Simulation summary

r2SCAN predicts that InGaSe2I2 in No. 8 ((010) biaxial strain, ε∥ = +1.5%, ε⊥ = 0) has a computed band gap Eg of 1.50 eV.
HSE06+D3(BJ) predicts that Bi3SbTe6 in No. 6 has a computed band gap Eg of 0.76 eV.
r2SCAN predicts that VFeCoSi in F-43m (on the lattice of VFeCoGa) has a computed band gap Eg of 0.00 eV.
PBE0 predicts that Li2LaAlO4 in I-42m has a computed band gap Eg of 7.31 eV.